With r2SCAN, we obtain for Zr4NbC5 (C2/m) an enthalpy of formation of -0.94 eV atom⁻¹.
With r2SCAN, we obtain for Th2C (Fd-3m) an enthalpy of formation of -0.25 eV atom⁻¹.
With r2SCAN+rVV10, we obtain for BaY2Te4 (Pnma) an enthalpy of formation of -1.85 eV atom⁻¹.
Calculations on Mg4Ta6O19 (I23) with r2SCAN+rVV10 yield an enthalpy of formation of -2.97 eV atom⁻¹.
Calculations on spinel CdRh2O4 with r2SCAN yield an enthalpy of formation of -1.06 eV atom⁻¹.
Calculations on Mn3Ni7Ge2 (I4/mmm) with r2SCAN yield an enthalpy of formation of -0.26 eV atom⁻¹.
With r2SCAN+rVV10, we obtain for LiSiBO4 (I-4) an enthalpy of formation of -2.81 eV atom⁻¹.
Calculations on La5Bi3 (P6_3/mcm) with r2SCAN+rVV10 yield an enthalpy of formation of -1.01 eV atom⁻¹.
With r2SCAN, we obtain for MnNi3Ge2 (P2_1/m) an enthalpy of formation of -0.27 eV atom⁻¹.
Calculations on Tc4FeAl5 (Pmmm) with r2SCAN yield an enthalpy of formation of -0.29 eV atom⁻¹.
Calculations on Mg2TaN3 (Cmc2_1) with HSE06 yield an enthalpy of formation of -1.12 eV atom⁻¹.
With r2SCAN, we obtain for HfZrTaW3 (R3m) an enthalpy of formation of -0.13 eV atom⁻¹.
Calculations on PbSnTe2 (R-3m) with r2SCAN yield an enthalpy of formation of -0.38 eV atom⁻¹.
With HSE06, we obtain for Cu2ZrTe2Se (C2/m) an enthalpy of formation of -0.78 eV atom⁻¹.
With r2SCAN+rVV10, we obtain for RbAg2AsS4 (I-42m) an enthalpy of formation of -0.46 eV atom⁻¹.
Calculations on Pt5ZnGe (P4/mmm) with r2SCAN yield an enthalpy of formation of -0.38 eV atom⁻¹.
With r2SCAN, we obtain for Cu2ZnSiTeS3 (Cm) an enthalpy of formation of -0.52 eV atom⁻¹.
With r2SCAN+rVV10, we obtain for BaCdO2 (Pnma) an enthalpy of formation of -2.12 eV atom⁻¹.
Calculations on Cu3PS4 (copper thiophosphate) (Pmn2_1) with HSE06 yield an enthalpy of formation of -0.40 eV atom⁻¹.
With r2SCAN, we obtain for Sc2Ti2O7 (C2/m) an enthalpy of formation of -3.56 eV atom⁻¹.
With r2SCAN, we obtain for CaTi2SnO6 (Pmn2_1) an enthalpy of formation of -2.91 eV atom⁻¹.
With r2SCAN+rVV10, we obtain for Ni7SbAs2 (I4/mmm) an enthalpy of formation of -0.19 eV atom⁻¹.
Calculations on 1T-SiTe2 (P-3m1) with r2SCAN+D4 yield an enthalpy of formation of 0.04 eV atom⁻¹.
Calculations on Li2Fe3F8 (P-1) with r2SCAN+U yield an enthalpy of formation of -2.71 eV atom⁻¹.